{"formula": "BeHgZn2S4", "sg": "R3m, #160", "xc": "DFT-r2SCAN", "lattice constant a [Å]": 3.786, "lattice constant c [Å]": 38.05}
{"formula": "VTaCSi", "sg": "P-3m1", "case": "O substituting for C (next to 6 V), 1 in 8", "xc": "DFT-r2SCAN", "density of states within about 0.4 eV of the Fermi level [states/eV per atom]": 0.438}
{"formula": "BaLaNiRuO6", "sg": "I-4", "xc": "r2SCAN0", "calculated widest gap near the Fermi level [eV]": 3.529, "calculated gap between filled and empty levels [eV]": 3.529, "largest spin moment on one atom [μB]": 1.913}
{"formula": "SrMg5Bi4", "sg": "P-3m1, #164", "case": "neutral missing Mg atom (6-fold site), 40-atom cell", "xc": "DFT-r2SCAN", "mean outward shift of the defect site's first shell of neighbours [Å]": 0.037, "largest shift of a host atom [Å]": 0.097}
{"formula": "Ti5Zn2Al", "sg": "I4/mmm, #139", "case": "(100) slab, 7.9 Å film", "xc": "DFT-HSE06", "work function [eV]": 3.91}
{"formula": "HfGeN2O", "sg": "Cc, #9", "xc": "DFT-PBEsol", "static dielectric constant": 7.5}
{"formula": "WIr2Al", "sg": "P4/mmm, #123", "case": "(110) slab, 4.0 Å film", "xc": "HSE12s+SOC", "calculated band gap [eV]": 0.00}
{"formula": "RuIr8", "sg": "I4/mmm, #139", "xc": "SevenNet-0 (machine-learned potential)", "shear modulus (Hill average) [GPa]": 64.19, "Young's modulus (Hill average) [GPa]": 180.2, "elastic constant C11 [GPa]": 410.5, "elastic constant C12 [GPa]": 238.5, "elastic constant C13 [GPa]": 281.9, "elastic constant C33 [GPa]": 369.7}